At the r²SCAN+rVV10 level, the band of the O-H stretch of weakly hydrogen-bonded OH bonded to Si (the higher in wavenumber of 2 such; 3 modes per cell) at the reacting site before the step O-H* + MoOCl4 → O-MoOCl3* + HCl on Q³ α-cristobalite SiO₂(101) surface (4.9 SiOH nm⁻²) (simulation cell of 1.6 nm²) (remark: such values missed their lab check in r2SCAN+rVV10) shows an intensity-weighted average harmonic wavenumber of 3773 cm-1 and a harmonic frequency ω of the deuterated analog (D for H) of 2748 cm-1.